Computed values

Task: estimate the HSE06 result for an N vacancy near the interface of Si3N4 on the polar faces of GaN (0.8 Å into the GaN from interface 2, the N face, (000-1), of GaN against Si3N4, total charge +1, reaction: the N vacancy + H2 → 2 H on its cations) (remark: one path at one site in one model; the H2 is bound to the site; not checked against measurements).
Answer: barrier for the forward reaction 0.04 eV, reverse energy barrier 1.35 eV and E_FS − E_IS -1.31 eV